PBEsol predicts that Cu2Pt9Cr (P4/mmm) has an a-axis lattice constant of 3.848 Å and a c of 11.54 Å.
r2SCAN predicts that a Lu dopant on a Hf site in cubic Hf3N4 (I-43d) (1/24 substitution) has an a-axis lattice constant of 6.716 Å, a ⟨d⟩ from the doped site to its 8 NNs of 2.386 Å and a relative change in volume per atom of 0.417 %.
r2SCAN predicts that a Ga dopant on a Ge site in LaGe (Pnma) (with 25% gallium) has an a-axis lattice constant of 8.533 Å, a unit cell dimension b of 4.167 Å, a c of 6.120 Å, a ⟨d⟩ from the doped site to its 2 NNs of 2.646 Å and a relative change in volume per atom of 0.697 %.
r2SCAN gives BiIn2Ni8 (P4/mmm) an a-axis lattice constant of 3.691 Å and a c of 11.10 Å.
r2SCAN gives a Mg dopant on an In site in Sn3InAu4Sr2 (P-4m2) (1/4 substitution) an a-axis lattice constant of 4.678 Å, a c of 11.35 Å, a ⟨d⟩ from the doped site to its 4 NNs of 2.765 Å and a relative change in volume per atom of -0.517 %.
r2SCAN gives Ga substituting for Cd (next to 1 S and 3 Te) in Cd3S2Te (P63mc) (1 in 18) an a-axis lattice constant of 4.317 Å, a c of 21.15 Å, a ⟨d⟩ from the doped site to its 4 NNs of 2.546 Å and a relative change in volume per atom of -0.032 %.
PBEsol gives Pb2Sn2S3Se (Pm) an a-axis lattice constant of 7.195 Å, a unit cell dimension b of 4.145 Å and a c of 7.202 Å.
PBEsol gives SnSSe (C2) an a-axis lattice constant of 11.82 Å, a unit cell dimension b of 5.891 Å and a c of 5.719 Å.
r2SCAN predicts that Ga5Cu2Ba (Immm) has an a-axis lattice constant of 4.165 Å, a unit cell dimension b of 7.118 Å and a c of 10.10 Å.
HSE06 gives Sr4SnO6 (R-3c) an a-axis lattice constant of 9.894 Å and a c of 12.01 Å.
r2SCAN predicts that ordered In0.8Al0.2P0.2Sb0.8 (R3m) has an a-axis lattice constant of 4.492 Å and a c of 54.99 Å.
r2SCAN gives Ni2Mg5Sr (C2/m) an a-axis lattice constant of 9.034 Å, a c of 4.232 Å, a mass per unit volume of 3.140 g/cc, an avg. NN distance rNN of 2.698 Å and an average distance from Sr to its 20 nearest neighbors of 3.713 Å.
r2SCAN predicts that a Mn dopant on a Ru site (next to 4 Al, 6 Ru and 4 Ta) in Al4Ru5Ta (P4/mmm) (1/20 substitution) has an a-axis lattice constant of 3.035 Å, a c of 14.94 Å, a ⟨d⟩ from the doped site to its 14 NNs of 2.792 Å and a relative change in volume per atom of -0.569 %.
r2SCAN predicts that Sn3TiS4Se4 (C2) has an a-axis lattice constant of 12.88 Å, a unit cell dimension b of 7.516 Å and a c of 7.428 Å.
r2SCAN predicts that S substituting for Cl in ThTlTe2Cl (P-1) (1 in 6) has an a-axis lattice constant of 4.527 Å, a unit cell dimension b of 9.340 Å, a c of 9.548 Å, an average nearest-neighbor distance at the doped site of 2.530 Å and a relative change in volume per atom of -0.684 %.
r2SCAN gives a La dopant on a Nb site (7-fold site) in Nb5Se4 (I4/m) (1/15 substitution) an a-axis lattice constant of 10.05 Å, a c of 3.540 Å, a ⟨d⟩ from the doped site to its 7 NNs of 2.897 Å and a relative change in volume per atom of 4.769 %.